[DD-PBE0 on HSE06 geometries] wurtzite GaN (space group P63mc), Be on Ga's site, charge 0, spin 1/2, about C3v symmetry, nucleus: Ga with 4 N at 1.95 to 1.97 Å, 5.13 Å from the atom with the most spin, mean of 3 alike (remark: the isotropic part lacks core polarization): ⁶⁹Ga isotropic hyperfine coupling = -3.61 MHz, anisotropic part (A∥ − a_iso)/2 of the ⁶⁹Ga hyperfine interaction = 1.54 MHz